First-principles data

Task: estimate the strained cells' stresses (r2SCAN) result for BaIn₂Te₂S₂ (space group No. 66).
Answer: longitudinal elastic modulus (AMSET input) 45 GPa